Simulation summary

## Al1 Ca3 Na3 P4 (space group P6_3mc, #186)
DFT-r2SCAN results
Kurtz–Perry effective second-harmonic generation coefficient dKP: 12.3 pm/V
largest second-harmonic generation d coefficient for all-parallel polarisations: 21.9 pm/V
nonlinear optical Miller delta δM: 0.080 pm/V